Simulation summary

* rock-salt magnesia, C on the O site, charge 0, spin 1, about D3d symmetry, nucleus: Mg with 5 O at 2.04 to 2.14 Å and 1 C at 2.18 Å, 2.18 Å from the atom with the most spin, mean of 6 alike: PBEsol on HSE06 geometries (remark: the isotropic part lacks core polarization) isotropic ²⁵Mg hyperfine coupling a -3.84 MHz, axial ²⁵Mg hyperfine coupling b (A∥ = a + 2b) -0.94 MHz